Relaxed structures from a DFT study of interstitial H in amorphous In-Si oxide (In:Si = 5:1)

They can include metastable forms and reference structures, such as a clean host or a free molecule. Learned potentials proposed many of the starting structures, and made any amorphous part.

A periodic cell (HIn50O95Si10, charge +1), relaxed in r2SCAN:
156
Lattice="12.8257 0 0 0 12.8257 0 0 0 12.8257" pbc="T T T"
O 4.43 8.094 0
O 5.112 0.677 0.122
Si 4.231 1.997 0.224
In 9.988 5.616 0.161
O 8.041 6.355 0.203
O 12.459 3.659 0.263
In 6.572 4.876 0.437
In 2.922 9.489 0.446
In 12.463 7.943 0.496
In 10.399 12.383 0.493
O 10.822 1.51 0.764
O 2.748 1.726 0.82
In 7.096 11.155 0.772
O 4.951 3.229 1.099
O 2.474 11.362 1.109
O 10.479 7.615 1.212
O 0.37 6.056 1.286
O 2.963 5.028 1.464
In 8.209 7.997 1.589
O 0.58 0.54 1.802
O 0.244 9.232 2.002
O 10.375 4.572 2.102
O 5.626 11.035 2.113
In 11.711 2.647 2.191
Si 4.091 4.154 2.199
O 7.628 4.306 2.17
In 0.217 11.35 2.171
O 8.341 10.047 2.269
O 10.979 11.617 2.338
O 3.297 9.123 2.466
O 6.385 8.087 2.6
O 5.186 5.282 2.712
In 1.982 1.654 2.859
O 0.694 3.35 2.907
Si 8.998 4.894 2.887
In 3.72 11.254 2.939
In 1.336 5.31 3.004
O 8.899 6.529 3.029
In 4.53 7.476 2.985
In 10.86 7.353 3.346
O 3.588 3.163 3.373
O 2.668 6.844 3.61
In 1.48 8.725 3.6
In 6.623 9.908 3.707
In 9.659 10.915 3.716
O 10.683 1.992 3.83
O 1.571 10.973 3.768
O 3.486 0.32 3.88
O 12.801 6.911 3.898
In 6.604 4.612 4.128
O 8.699 4.362 4.392
O 10.358 9.06 4.392
O 4.756 10.329 4.599
O 7.776 11.389 4.615
O 1.163 1.293 4.786
In 4.378 1.828 5.055
O 4.887 7.384 5.147
O 1.591 4.969 5.168
Si 11.003 2.343 5.34
O 7.461 8.384 5.265
O 5.714 3.362 5.437
O 10.53 6.411 5.423
In 1.641 12.248 5.411
O 12.018 3.636 5.498
O 2.009 8.777 5.6
O 10.184 11.788 5.602
In 12.489 5.769 5.745
In 2.764 6.758 5.747
In 1.188 3.037 5.861
O 6.834 5.83 5.896
Si 6.333 7.411 5.899
O 11.693 1.054 6.121
O 9.704 2.825 6.204
In 9.542 8.339 6.159
O 5.418 0.541 6.302
In 4.762 11.392 6.287
O 12.764 11.368 6.323
In 9.277 4.989 6.36
O 3.073 2.52 6.543
Si 11.438 12.315 6.463
In 8.222 11.795 6.559
O 2.822 11.52 6.94
O 0.892 6.829 7.059
In 0.631 9.118 7.058
In 5.844 4.266 7.3
O 8.818 9.891 7.416
O 3.603 5.93 7.457
O 6.201 7.827 7.485
O 11.447 8.746 7.469
O 6.343 11.224 7.621
O 9.211 6.831 7.695
O 7.951 4.176 7.802
O 8.159 0.571 7.905
O 0.669 3.78 7.907
O 10.934 12.226 8.022
In 9.159 2.37 8.117
O 11.129 4.9 8.102
In 6.053 0.67 8.31
In 3.041 1.965 8.491
O 11.266 2.259 8.579
O 5.262 2.717 8.64
In 7.026 9.548 8.641
O 1.273 0.623 8.667
Si 12.058 3.684 8.716
In 1.787 5.549 8.663
In 11.161 6.942 8.812
In 4.556 7.252 8.796
In 10.484 10.261 8.768
O 1.612 9.634 8.86
In 2.318 11.637 9.029
O 4.04 0.199 9.099
O 5.795 5.502 9.102
In 7.796 6.189 9.076
In 12.177 0.451 9.501
O 2.823 3.818 9.563
O 0.221 6.668 9.615
O 5.072 9.086 9.635
O 8.577 10.808 9.941
O 10.432 8.49 9.983
O 8.685 2.353 10.136
O 2.953 6.848 10.114
O 7.509 8.031 10.145
O 12.118 11.143 10.063
O 6.521 0.216 10.274
O 12.406 3.701 10.316
In 5.055 3.927 10.43
O 8.923 5.123 10.379
In 1.302 8.238 10.387
In 8.54 0.086 10.626
O 10.599 0.535 10.954
Si 8.505 3.699 11.03
In 1.617 3.113 11.144
H 6.487 11.117 11.074
In 4.654 12.604 11.137
O 2.694 11.775 11.168
In 9.042 9.191 11.278
O 0.536 1.378 11.376
O 3.861 2.517 11.53
In 5.891 8.608 11.516
O 6.958 3.668 11.565
O 12.643 9.146 11.614
Si 11.983 10.612 11.588
O 5.817 10.854 11.736
In 11.297 2.399 11.787
O 1.522 5.035 11.924
O 4.991 5.404 11.977
O 11.789 6.086 12.067
O 10.469 10.477 12.184
O 9.584 3.642 12.258
In 3.192 6.318 12.347
O 1.786 7.915 12.495
In 1.558 0.066 12.711
O 7.573 9.16 12.708
O 12.629 11.62 12.694
O 8.403 12.428 12.71
Si 0.123 5.157 12.772

A periodic cell (HIn50O95Si10, charge +1), relaxed in HSE06:
156
Lattice="12.8257 0 0 0 12.8257 0 0 0 12.8257" pbc="T T T"
O 5.157 0.745 0.06
Si 4.236 2.027 0.222
In 9.997 5.597 0.162
O 8.057 6.325 0.225
O 12.405 3.693 0.274
In 6.582 4.854 0.412
In 12.459 7.941 0.502
In 2.92 9.437 0.485
In 10.423 12.38 0.524
O 10.862 1.499 0.776
O 2.784 1.689 0.842
In 7.127 11.129 0.784
O 4.95 3.25 1.116
O 2.529 11.329 1.08
O 10.493 7.601 1.232
O 0.377 6.061 1.278
O 2.974 5.043 1.482
In 8.191 7.98 1.585
O 0.637 0.488 1.802
O 0.299 9.227 1.983
O 10.327 4.569 2.097
O 5.663 11.074 2.125
In 11.674 2.704 2.192
Si 4.087 4.159 2.223
O 7.589 4.317 2.181
In 0.232 11.331 2.167
O 8.35 10.018 2.269
O 10.995 11.585 2.349
O 3.33 9.112 2.49
O 6.363 8.105 2.588
O 5.159 5.276 2.787
In 1.971 1.658 2.858
O 0.685 3.354 2.872
Si 8.958 4.906 2.888
In 3.743 11.264 2.92
In 1.336 5.313 2.993
O 8.885 6.536 3.028
In 4.537 7.462 3.045
O 3.579 3.15 3.376
In 10.841 7.346 3.352
O 2.653 6.854 3.627
In 1.5 8.736 3.601
In 6.622 9.907 3.703
In 9.67 10.886 3.717
O 10.682 2.016 3.826
O 1.586 10.97 3.756
O 3.483 0.314 3.878
O 12.778 6.894 3.875
In 6.586 4.569 4.148
O 8.675 4.379 4.395
O 10.34 9.038 4.406
O 4.77 10.355 4.591
O 7.8 11.354 4.607
O 1.196 1.31 4.802
In 4.354 1.813 5.064
O 1.584 4.969 5.156
O 4.867 7.403 5.182
Si 11.011 2.351 5.334
O 7.45 8.35 5.276
O 10.524 6.401 5.43
In 1.639 12.245 5.39
O 5.723 3.312 5.452
O 12.033 3.634 5.493
O 1.964 8.772 5.605
O 10.186 11.781 5.597
In 12.483 5.768 5.707
In 2.722 6.769 5.753
In 1.195 3.05 5.876
O 6.782 5.802 5.904
Si 6.318 7.391 5.917
O 11.684 1.052 6.102
O 9.727 2.843 6.204
In 9.519 8.33 6.167
O 5.381 0.533 6.317
In 4.747 11.393 6.284
O 12.767 11.382 6.297
In 9.297 4.983 6.365
Si 11.439 12.314 6.45
In 8.224 11.783 6.541
O 3.068 2.523 6.553
O 2.816 11.543 6.935
O 0.831 6.828 7.043
In 0.618 9.101 7.08
In 5.924 4.201 7.308
O 8.813 9.89 7.417
O 3.52 6.013 7.484
O 6.207 7.807 7.501
O 11.437 8.761 7.475
O 6.343 11.206 7.592
O 9.205 6.827 7.694
O 8.137 0.594 7.815
O 7.988 4.161 7.792
O 0.65 3.81 7.905
O 10.953 12.222 8.011
In 9.175 2.348 8.105
O 11.112 4.91 8.145
In 6.064 0.651 8.302
In 3.058 1.961 8.488
O 11.27 2.264 8.578
In 7.018 9.545 8.623
O 1.276 0.632 8.703
O 5.285 2.705 8.657
Si 12.051 3.694 8.725
In 1.762 5.566 8.663
In 11.165 6.96 8.801
In 4.551 7.243 8.806
In 10.479 10.268 8.765
O 1.598 9.651 8.87
In 2.322 11.654 9.024
O 4.055 0.21 9.097
O 5.796 5.486 9.071
In 7.787 6.212 9.074
In 12.174 0.45 9.499
O 2.814 3.808 9.539
O 0.225 6.704 9.604
O 5.078 9.079 9.619
O 8.602 10.83 9.94
O 10.421 8.496 9.973
O 8.659 2.338 10.113
O 2.949 6.852 10.127
O 7.506 8.055 10.134
O 12.096 11.147 10.072
O 6.547 0.155 10.246
O 12.412 3.692 10.318
In 5.053 3.931 10.422
O 8.869 5.116 10.371
In 1.307 8.25 10.396
In 8.55 0.085 10.673
O 10.603 0.561 10.942
Si 8.495 3.683 11.011
In 1.621 3.116 11.119
H 6.496 11.159 11.083
O 2.709 11.832 11.146
In 4.669 12.615 11.132
In 9.045 9.215 11.262
O 0.551 1.396 11.408
In 5.89 8.652 11.5
O 3.832 2.581 11.554
O 6.954 3.641 11.563
O 12.645 9.149 11.626
Si 11.979 10.613 11.594
O 5.84 10.872 11.744
In 11.318 2.391 11.799
O 1.52 5.016 11.938
O 4.996 5.392 11.973
O 11.785 6.098 12.073
O 9.592 3.634 12.22
O 10.471 10.48 12.196
In 3.197 6.313 12.322
O 1.788 7.904 12.489
In 1.58 0.055 12.714
O 7.584 9.148 12.695
O 12.635 11.618 12.693
O 8.43 12.416 12.741
Si 0.119 5.166 12.769
O 4.426 8.098 12.771

A periodic cell (HIn50O95Si10, charge +1), relaxed in r2SCAN:
156
Lattice="12.8257 0 0 0 12.8257 0 0 0 12.8257" pbc="T T T"
In 9.938 5.583 0.141
Si 4.23 1.92 0.188
O 8.007 6.377 0.167
O 12.494 3.656 0.302
O 4.557 7.816 0.297
In 3.261 9.704 0.317
In 6.524 4.893 0.427
In 12.489 7.984 0.509
In 10.333 12.353 0.553
O 10.794 1.483 0.803
In 6.912 11.106 0.769
O 2.791 1.613 0.879
O 4.951 3.138 1.084
O 0.45 6.12 1.193
O 10.466 7.631 1.166
O 2.39 11.405 1.196
O 2.926 4.907 1.422
In 8.216 8.018 1.563
O 0.522 0.594 1.879
O 7.6 4.338 2.146
O 10.352 4.553 2.075
O 0.073 9.225 2.123
In 11.758 2.577 2.219
Si 4.085 4.074 2.155
O 8.293 10.054 2.247
In 0.222 11.354 2.197
O 5.617 11.177 2.294
O 3.303 9.203 2.397
O 10.977 11.647 2.384
O 5.161 5.254 2.607
In 4.513 7.473 2.601
O 6.417 8.073 2.62
In 1.986 1.654 2.911
Si 8.981 4.892 2.862
In 1.337 5.318 2.944
O 0.705 3.367 2.956
O 8.896 6.53 2.997
In 3.671 11.262 3.019
In 10.848 7.399 3.297
O 3.613 3.128 3.384
O 2.703 6.862 3.449
In 1.509 8.726 3.531
In 6.573 9.878 3.726
In 9.62 10.907 3.689
O 12.78 6.846 3.802
O 1.545 10.967 3.842
O 10.671 2.055 3.864
O 3.465 0.303 4.043
In 6.561 4.752 4.105
O 8.645 4.366 4.367
O 10.318 9.07 4.381
O 7.725 11.419 4.543
O 4.712 10.279 4.685
O 1.141 1.358 4.847
O 4.947 7.264 5.012
In 4.404 1.861 5.104
O 1.631 5.055 5.194
O 7.441 8.423 5.272
Si 11 2.387 5.374
O 5.679 3.462 5.417
O 10.493 6.439 5.367
O 12.046 3.657 5.545
In 1.592 12.299 5.457
In 12.465 5.794 5.64
In 2.937 6.744 5.577
O 1.884 8.581 5.573
O 10.134 11.76 5.625
In 1.226 3.112 5.915
O 6.899 5.871 5.936
Si 6.317 7.432 5.884
O 11.624 1.064 6.146
O 9.71 2.895 6.243
In 9.527 8.348 6.16
In 9.211 5.055 6.3
In 4.74 11.467 6.276
O 5.519 0.599 6.365
O 12.726 11.416 6.388
In 8.127 11.675 6.481
Si 11.376 12.325 6.482
O 3.099 2.534 6.605
In 0.564 9.07 7.042
O 2.814 11.573 6.958
In 5.912 4.192 7.323
O 0.346 6.834 7.257
O 6.077 7.922 7.437
O 11.362 8.881 7.421
O 8.737 9.87 7.433
O 3.375 6.152 7.489
O 6.323 11.264 7.646
O 9.224 6.82 7.674
O 7.965 4.2 7.812
O 8.449 0.506 7.877
O 0.65 3.822 7.959
H 9.34 0.098 8.112
O 10.839 12.26 8.055
In 9.234 2.547 8.201
O 11.032 4.839 8.283
In 5.989 0.593 8.415
In 3.025 1.936 8.551
O 11.293 2.235 8.643
O 1.252 0.622 8.697
O 5.309 2.658 8.684
In 1.718 5.615 8.723
In 11.324 6.951 8.698
In 6.989 9.575 8.72
Si 12.059 3.683 8.793
In 4.544 7.284 8.811
O 1.584 9.618 8.814
In 10.448 10.241 8.791
O 5.77 5.495 9.028
In 2.266 11.617 9.039
In 7.827 6.187 9.086
O 4.008 0.151 9.183
O 2.831 3.828 9.55
In 12.172 0.443 9.574
O 5.082 9.105 9.732
O 0.269 6.703 9.807
O 10.427 8.425 9.935
O 8.625 10.782 9.945
O 8.547 2.271 10.133
O 12.106 11.15 10.082
O 3.002 6.891 10.18
O 7.48 7.995 10.156
O 6.513 12.778 10.276
O 12.431 3.664 10.385
In 5.003 3.924 10.431
O 8.801 5.031 10.416
In 1.365 8.327 10.444
In 8.502 12.818 10.769
O 10.552 0.536 10.993
Si 8.415 3.608 11.072
In 1.637 3.109 11.172
O 2.608 11.638 11.187
In 4.675 12.249 11.18
In 9.058 9.12 11.266
O 0.538 1.359 11.412
O 3.773 2.531 11.556
O 6.882 3.575 11.627
In 5.848 8.534 11.621
O 12.598 9.146 11.624
Si 11.956 10.622 11.616
In 11.301 2.384 11.85
O 1.506 5.058 11.883
O 4.951 5.376 11.944
O 11.729 6.04 12.068
O 10.429 10.488 12.179
O 9.541 3.568 12.256
O 5.129 10.496 12.294
In 3.153 6.335 12.365
O 1.946 8.14 12.498
Si 0.105 5.162 12.735
O 7.554 9.206 12.663
O 12.588 11.627 12.732
In 1.538 0.052 12.75
O 5.124 0.621 12.82
O 8.312 12.382 12.809

A periodic cell (HIn50O95Si10, charge +1), relaxed in HSE06:
156
Lattice="12.8257 0 0 0 12.8257 0 0 0 12.8257" pbc="T T T"
In 9.941 5.566 0.131
Si 4.224 1.94 0.198
O 8.019 6.345 0.19
O 12.439 3.709 0.307
O 4.588 7.806 0.277
In 3.307 9.684 0.332
In 6.528 4.87 0.401
In 12.459 7.997 0.534
In 10.357 12.358 0.573
O 10.838 1.481 0.815
In 6.951 11.08 0.778
O 2.799 1.611 0.89
O 4.941 3.156 1.1
O 0.462 6.151 1.165
O 10.466 7.614 1.204
O 2.444 11.386 1.173
O 2.926 4.926 1.436
In 8.204 8.002 1.562
O 0.576 0.535 1.876
O 7.551 4.331 2.146
O 10.293 4.543 2.066
O 0.123 9.225 2.124
In 11.687 2.679 2.217
Si 4.069 4.08 2.173
O 8.302 10.028 2.248
In 0.236 11.34 2.197
O 5.649 11.186 2.285
O 3.35 9.206 2.407
O 10.984 11.615 2.385
In 4.518 7.46 2.62
O 6.405 8.09 2.612
O 5.13 5.251 2.666
In 1.956 1.671 2.906
O 0.677 3.381 2.915
Si 8.926 4.889 2.854
In 1.321 5.331 2.928
O 8.866 6.52 2.998
In 3.702 11.289 2.997
In 10.813 7.366 3.321
O 3.591 3.121 3.387
O 2.683 6.881 3.446
In 1.557 8.761 3.527
In 6.573 9.879 3.724
In 9.631 10.877 3.689
O 12.733 6.784 3.784
O 1.574 10.973 3.83
O 10.664 2.093 3.867
O 3.465 0.307 4.036
In 6.527 4.701 4.119
O 8.604 4.359 4.357
O 10.296 9.042 4.391
O 7.75 11.386 4.546
O 4.73 10.321 4.676
O 1.174 1.377 4.862
O 4.921 7.279 5.023
In 4.375 1.846 5.118
O 1.628 5.055 5.185
O 7.427 8.403 5.278
Si 11.005 2.404 5.375
O 5.666 3.426 5.44
O 10.475 6.421 5.376
In 1.599 12.3 5.438
O 12.066 3.656 5.549
In 12.455 5.786 5.629
In 2.917 6.743 5.569
O 1.84 8.56 5.568
O 10.139 11.753 5.622
In 1.236 3.126 5.932
O 6.859 5.851 5.923
Si 6.299 7.418 5.882
O 11.605 1.071 6.133
O 9.73 2.933 6.248
In 9.515 8.34 6.172
In 9.176 5.063 6.282
In 4.737 11.472 6.282
O 5.498 0.596 6.384
O 12.732 11.443 6.357
In 8.139 11.664 6.475
Si 11.379 12.331 6.47
O 3.091 2.529 6.625
O 2.817 11.6 6.957
In 0.561 9.031 7.066
O 0.302 6.823 7.249
In 5.938 4.154 7.334
O 6.068 7.902 7.436
O 11.361 8.888 7.423
O 8.736 9.866 7.434
O 3.322 6.202 7.492
O 6.332 11.253 7.631
O 9.204 6.812 7.668
O 8.458 0.516 7.832
O 7.975 4.194 7.802
O 0.643 3.847 7.968
O 10.858 12.257 8.046
H 9.328 0.106 8.095
In 9.253 2.55 8.193
O 11.032 4.852 8.338
In 5.988 0.585 8.419
In 3.026 1.924 8.559
O 11.302 2.246 8.65
O 1.253 0.62 8.737
O 5.322 2.651 8.697
In 1.71 5.619 8.732
In 11.323 6.955 8.705
In 6.981 9.555 8.692
Si 12.062 3.694 8.813
In 4.54 7.264 8.808
O 1.575 9.629 8.822
In 10.455 10.247 8.782
O 5.768 5.481 9.011
In 2.276 11.626 9.039
In 7.819 6.192 9.083
O 4.019 0.161 9.183
O 2.826 3.807 9.546
In 12.168 0.438 9.576
O 5.095 9.073 9.721
O 0.282 6.734 9.789
O 10.429 8.436 9.926
O 8.648 10.8 9.935
O 8.547 2.271 10.11
O 7.492 8.009 10.138
O 12.092 11.147 10.094
O 3.003 6.879 10.174
O 6.529 12.771 10.269
O 12.445 3.655 10.399
In 5 3.913 10.429
O 8.763 5.032 10.415
In 1.376 8.336 10.452
In 8.511 12.811 10.786
O 10.556 0.554 10.988
Si 8.415 3.598 11.056
In 1.644 3.111 11.174
In 9.063 9.148 11.242
O 2.632 11.681 11.169
In 4.689 12.267 11.193
O 0.553 1.374 11.445
O 3.765 2.56 11.574
O 6.886 3.555 11.62
In 5.86 8.556 11.609
Si 11.956 10.618 11.625
O 12.61 9.146 11.652
In 11.323 2.376 11.858
O 1.507 5.053 11.889
O 4.949 5.352 11.942
O 11.716 6.068 12.067
O 9.555 3.563 12.225
O 10.435 10.485 12.191
In 3.167 6.342 12.345
O 5.155 10.504 12.285
O 1.998 8.162 12.467
Si 0.099 5.188 12.718
O 7.575 9.188 12.651
O 12.593 11.624 12.732
In 1.556 0.04 12.76
O 5.131 0.659 12.805
O 8.34 12.365 12.818

A periodic cell (HIn50O95Si10, charge -1), relaxed in r2SCAN:
156
Lattice="12.8257 0 0 0 12.8257 0 0 0 12.8257" pbc="T T T"
Si 4.164 1.992 0.133
In 10.019 5.555 0.216
O 8.102 6.377 0.21
O 12.446 3.638 0.305
O 4.494 7.882 0.327
In 3.213 9.769 0.334
In 6.592 4.928 0.467
In 12.563 7.983 0.632
In 10.29 12.333 0.595
O 2.668 1.751 0.733
In 6.92 11.087 0.74
O 10.784 1.463 0.769
O 4.903 3.178 1.071
O 0.477 6.067 1.199
O 10.533 7.617 1.248
O 2.311 11.477 1.203
O 2.995 5.068 1.398
In 8.254 8.023 1.599
O 0.504 0.691 1.942
Si 4.119 4.188 2.132
O 10.394 4.548 2.14
In 11.849 2.524 2.163
O 7.666 4.277 2.178
O 0.125 9.308 2.21
O 8.324 10.062 2.239
O 5.657 11.17 2.273
In 0.236 11.451 2.289
O 3.34 9.335 2.418
O 10.974 11.662 2.432
O 5.271 5.309 2.554
In 4.511 7.541 2.576
O 6.423 8.116 2.597
In 2.089 1.716 2.862
Si 9.019 4.874 2.922
O 0.766 3.361 2.978
In 1.385 5.334 2.964
O 8.894 6.51 3.031
In 3.713 11.434 3.002
O 3.814 0.634 3.45
O 3.578 3.384 3.411
O 2.693 6.961 3.426
In 10.856 7.346 3.365
In 1.605 8.913 3.579
In 6.551 9.888 3.743
In 9.605 10.872 3.72
O 12.778 6.774 3.807
O 10.848 2.009 3.861
O 1.62 11.221 3.946
In 6.585 4.605 4.1
O 8.692 4.353 4.43
O 10.303 9.033 4.42
O 4.686 10.377 4.639
O 7.725 11.322 4.648
O 4.895 7.433 4.997
O 1.873 1.403 5.123
In 4.273 1.866 5.078
O 1.692 5.117 5.208
O 7.451 8.301 5.25
Si 11.19 2.287 5.376
O 5.88 3.183 5.35
O 10.529 6.362 5.396
O 10.083 11.899 5.538
O 12.232 3.551 5.593
In 2.936 6.836 5.562
O 1.82 8.616 5.585
In 12.511 5.765 5.657
In 1.433 12.325 5.832
O 6.657 5.782 5.914
Si 6.266 7.396 5.878
O 11.893 0.911 6.042
In 1.44 3.213 6.061
O 9.883 2.741 6.237
In 9.473 8.289 6.173
O 12.572 11.153 6.211
In 9.379 4.904 6.387
In 4.669 11.337 6.372
Si 11.364 12.229 6.444
O 5.045 0.551 6.492
In 8.195 11.749 6.574
O 3.435 3.04 6.72
O 2.741 11.229 7.003
In 0.526 9.081 7.084
In 5.914 4.068 7.245
O 0.34 6.832 7.278
O 6.092 7.913 7.434
O 8.733 9.854 7.422
O 3.305 6.389 7.506
O 11.316 8.809 7.45
O 9.197 6.756 7.648
O 6.308 11.215 7.627
O 7.992 4.07 7.73
O 8.068 0.576 7.836
O 0.699 3.855 8.022
O 10.798 12.172 7.975
In 9.17 2.299 8.136
O 0.898 0.078 8.222
O 11.064 4.833 8.166
In 6.021 0.525 8.403
In 3.353 2.137 8.577
O 11.299 2.212 8.58
In 11.325 6.932 8.704
In 6.997 9.573 8.732
O 5.441 2.646 8.777
Si 12.049 3.663 8.751
In 1.749 5.71 8.758
In 4.56 7.319 8.839
In 10.409 10.197 8.802
O 5.776 5.49 8.94
O 1.485 9.585 8.89
In 7.793 6.166 9.037
In 2.246 11.584 9.064
O 3.995 0.103 9.183
In 12.098 0.337 9.472
H 1.874 1.801 9.47
O 3.026 4.166 9.565
O 5.09 9.147 9.733
O 0.26 6.71 9.84
O 10.389 8.361 9.954
O 8.593 10.713 9.963
O 8.57 2.272 10.14
O 11.965 11.068 10.133
O 7.435 7.952 10.162
O 8.819 5.03 10.338
O 3.026 7.028 10.269
O 6.492 12.701 10.314
O 12.377 3.685 10.351
In 5.071 4.069 10.456
In 1.304 8.346 10.528
In 8.491 12.796 10.713
O 10.524 0.509 10.925
In 1.67 3.099 10.924
Si 8.453 3.629 11.04
O 2.552 11.629 11.209
In 4.638 12.262 11.173
O 0.464 1.338 11.329
In 9.022 9.05 11.279
O 3.837 2.633 11.488
O 6.929 3.636 11.643
In 5.794 8.532 11.633
O 12.543 9.134 11.729
Si 11.867 10.594 11.681
In 11.303 2.343 11.795
O 1.524 4.979 11.884
O 5.064 5.534 11.97
O 11.763 6.03 12.084
O 9.582 3.599 12.225
O 10.35 10.435 12.26
O 5.087 10.509 12.299
In 3.15 6.342 12.37
O 1.897 8.149 12.59
In 1.459 0.093 12.716
Si 0.128 5.118 12.728
O 7.517 9.166 12.677
O 5 0.648 12.823
O 12.504 11.648 12.758
O 8.296 12.388 12.786

A periodic cell (HIn50O95Si10, charge -1), relaxed in HSE06:
156
Lattice="12.8257 0 0 0 12.8257 0 0 0 12.8257" pbc="T T T"
Si 4.168 2.012 0.131
In 10.021 5.525 0.225
O 8.111 6.346 0.233
O 12.418 3.664 0.319
O 4.511 7.877 0.314
In 3.238 9.759 0.34
In 6.597 4.901 0.446
In 10.305 12.327 0.613
In 12.552 7.992 0.654
O 10.811 1.448 0.771
O 2.697 1.723 0.753
In 6.955 11.061 0.753
O 4.9 3.199 1.072
O 0.492 6.092 1.177
O 2.342 11.47 1.187
O 10.54 7.603 1.281
O 2.996 5.085 1.411
In 8.242 8.003 1.603
O 0.528 0.675 1.947
Si 4.112 4.196 2.141
O 10.34 4.541 2.134
In 11.872 2.501 2.165
O 7.618 4.272 2.186
O 0.182 9.308 2.209
O 8.338 10.035 2.24
O 5.697 11.201 2.275
In 0.253 11.443 2.267
O 3.391 9.346 2.416
O 10.988 11.632 2.432
O 5.247 5.316 2.595
In 4.511 7.528 2.581
O 6.408 8.139 2.592
In 2.098 1.717 2.866
O 0.779 3.362 2.947
Si 8.973 4.868 2.918
In 1.371 5.343 2.955
O 8.861 6.502 3.035
In 3.753 11.453 2.977
O 3.582 3.365 3.404
O 2.674 6.987 3.425
In 10.823 7.302 3.384
O 3.8 0.626 3.491
In 1.666 8.965 3.579
In 6.553 9.894 3.743
In 9.625 10.836 3.721
O 12.722 6.682 3.792
O 10.858 2.02 3.856
O 1.642 11.214 3.917
In 6.556 4.601 4.116
O 8.653 4.361 4.431
O 10.284 8.995 4.428
O 4.704 10.417 4.633
O 7.757 11.29 4.645
O 4.87 7.44 5.011
O 1.816 1.392 5.099
In 4.277 1.859 5.095
O 1.692 5.11 5.206
O 7.43 8.294 5.263
Si 11.185 2.291 5.373
O 5.845 3.205 5.377
O 10.517 6.348 5.417
O 10.099 11.861 5.54
O 12.234 3.548 5.589
In 2.911 6.837 5.559
O 1.783 8.609 5.577
In 12.503 5.748 5.658
In 1.45 12.308 5.778
O 6.622 5.784 5.919
Si 6.242 7.397 5.886
O 11.86 0.917 6.047
In 1.425 3.202 6.054
O 9.887 2.763 6.23
In 9.453 8.282 6.183
O 12.596 11.176 6.214
In 9.369 4.905 6.384
In 4.68 11.355 6.371
Si 11.37 12.227 6.444
O 5.092 0.549 6.477
In 8.203 11.739 6.564
O 3.382 2.968 6.716
O 2.757 11.29 6.998
In 0.524 9.059 7.103
In 5.96 4.072 7.264
O 0.321 6.826 7.266
O 6.069 7.918 7.438
O 8.729 9.85 7.428
O 3.269 6.428 7.51
O 11.319 8.812 7.457
O 9.176 6.755 7.648
O 6.314 11.207 7.619
O 8.01 4.058 7.72
O 8.059 0.589 7.776
O 0.685 3.867 8.017
O 10.803 12.157 7.972
In 9.173 2.287 8.12
O 11.065 4.851 8.19
O 0.88 0.088 8.28
In 6.034 0.531 8.394
In 3.353 2.139 8.59
O 11.285 2.225 8.584
In 11.327 6.939 8.705
In 6.991 9.571 8.723
O 5.43 2.661 8.77
Si 12.043 3.67 8.755
In 1.74 5.711 8.754
In 4.552 7.311 8.839
In 10.408 10.193 8.8
O 5.788 5.498 8.944
O 1.49 9.6 8.892
In 7.796 6.191 9.058
In 2.247 11.611 9.061
O 4.016 0.117 9.174
In 12.074 0.332 9.477
H 1.869 1.796 9.471
O 3.019 4.173 9.557
O 5.103 9.124 9.736
O 0.269 6.737 9.82
O 10.38 8.363 9.948
O 8.602 10.724 9.961
O 8.554 2.261 10.116
O 11.942 11.059 10.145
O 7.445 7.974 10.159
O 8.793 5.018 10.329
O 3.028 7.025 10.268
O 6.511 12.703 10.297
O 12.384 3.675 10.351
In 5.057 4.076 10.451
In 1.313 8.354 10.527
In 8.495 12.794 10.736
O 10.522 0.53 10.918
In 1.665 3.107 10.914
Si 8.447 3.613 11.021
O 2.579 11.677 11.191
In 4.657 12.28 11.17
In 9.027 9.075 11.268
O 0.48 1.362 11.367
O 3.815 2.666 11.501
O 6.926 3.624 11.628
In 5.799 8.56 11.633
O 12.55 9.129 11.748
Si 11.869 10.586 11.689
In 11.32 2.342 11.806
O 1.52 4.977 11.889
O 5.054 5.509 11.981
O 11.747 6.028 12.09
O 9.584 3.583 12.195
O 10.359 10.431 12.277
O 5.099 10.523 12.301
In 3.153 6.348 12.361
O 1.928 8.174 12.566
In 1.482 0.091 12.71
Si 0.122 5.13 12.724
O 7.531 9.153 12.672
O 5.029 0.692 12.785
O 12.518 11.643 12.756
O 8.319 12.368 12.797
